NiPS [#14]
functional: r2SCAN
R(450 nm): 44 %
R(550 nm): 46 %
R(633 nm): 49 %
R(650 nm): 48 %

Ca-Ni-Sn compound Ca<sub>2</sub>Ni<sub>2</sub>Sn<sub>3</sub> [#12]
functional: r2SCAN
formation enthalpy: -0.42 eV atom⁻¹

La<sub>2</sub>Pd<sub>5</sub>P<sub>2</sub> (lanthanum palladium phosphide) [#123]
functional: r2SCAN
La 5d orbital occupancy per atom: 2.1
centre of gravity of the occupied La 5d states with respect to the Fermi energy: -3.43 eV
La 4f orbital occupancy per atom: 0.2
centre of gravity of the occupied La 4f states with respect to the Fermi energy: -3.04 eV
Pd 4d orbital occupancy per atom: 9.2
centre of gravity of the occupied Pd 4d states with respect to the Fermi energy: -3.65 eV

V<sub>2</sub>MnGe (vanadium manganese germanide) [#40]
functional: r2SCAN
mean local plus induced spin moment per Mn atom: 1.68 μB

Ti-Pd-Al compound Ti<sub>2</sub>PdAl<sub>8</sub> [#123]
functional: r2SCAN
maximum ρλ over the transport axes: 24.7 ×10⁻¹⁶ Ω m²

Hg<sub>3</sub>SbBr [#167]
functional: r2SCAN+rVV10
cell volume per atom: 31.9 Å³/atom

MnFe<sub>3</sub>As<sub>4</sub> (manganese iron arsenide) [#6]
functional: r2SCAN
average partial charge on manganese by Bader partitioning: 0.80 e
average partial charge on iron by Bader partitioning: 0.50 e
average partial charge on arsenic by Bader partitioning: -0.57 e

Ca-Pd-Zn-Sn compound Ca<sub>2</sub>Pd<sub>3</sub>ZnSn<sub>4</sub> [#115]
functional: r2SCAN
Sn 5p orbital occupancy per atom: 3.2
centre of gravity of the occupied Sn 5p states with respect to the Fermi energy: -2.84 eV

3R-NbSe<sub>2</sub>
functional: r2SCAN+rVV10
elastic constant C<sub>11</sub>: 149 GPa
elastic constant C<sub>12</sub>: 53.0 GPa
elastic constant C<sub>13</sub>: 10.2 GPa
elastic constant C<sub>33</sub>: 46.6 GPa
elastic constant C<sub>44</sub>: 12.3 GPa
elastic constant C<sub>14</sub>: 2.5 GPa

V-Au-Ga compound V<sub>6</sub>AuGa [#12]
functional: r2SCAN
electric field gradient (EFG) V<sub>zz</sub> at gallium nuclei: 4.26 ×10²¹ V/m²
Ga quadrupolar asymmetry parameter η<sub>Q</sub>: 0.07
magnitude of the Ga quadrupole coupling constant: 17.6 MHz
position of the highest-frequency peak in the gallium NQR spectrum: 8.82 MHz

C<sub>20</sub>H<sub>24</sub>N<sub>6</sub>NiO<sub>4</sub> [#2]
functional: r2SCAN+rVV10
N 2p orbital occupancy per atom: 3.3
occupied N 2p band center relative to the valence band maximum: -6.28 eV
H 1s orbital occupancy per atom: 0.6
occupied H 1s band center relative to the valence band maximum: -6.11 eV
Ni 3d orbital occupancy per atom: 8.6
occupied Ni 3d band center relative to the valence band maximum: -1.58 eV

BaSr4Ca15 [P4/mmm]
functional: r2SCAN
minimum Ca–Ca interatomic distance: 4.02 Å
closest Sr–Ca contact distance: 4.02 Å
closest Ba–Ca contact distance: 4.05 Å